Calculated properties

## Sc substituting for Al at the Σ5 (310)[001] symmetric tilt grain boundary in L12 Al3Sc, 1.89 solute atoms per nm²
r²SCAN results
minimum Sc–Al separation: 2.75 angstrom
minimum Sc–Sc separation: 3.16 angstrom
normal expansion relative to the clean grain boundary: 0.09 angstrom